DFT results

NaAlMo2O8 in C2/c
functional: r2SCAN
elastic modulus c11: 145 GPa
elastic modulus c12: 40.6 GPa
elastic modulus c13: 26.4 GPa
elastic modulus c22: 65.5 GPa
elastic modulus c23: 33.6 GPa
elastic modulus c33: 44.4 GPa